Computed values

GeS2 in the amorphous state, reaction Ge-S + NH3 → Ge-NH2 + H-S of one molecule with one Ge-S bond, pre-reaction complex at a representative 2.23 Å Ge–S bond, attacked Ge coordinated by 4 S, leaving S by 2 Ge at 109° to that bond
functional: r2SCAN+rVV10
remark: a learned potential made the glass
Bader charge of the attacked Ge: 1.53 e
Bader charge of the leaving S: -0.75 e
Bader charge of the molecule's N: -1.27 e
Bader charge of the transferred H: 0.48 e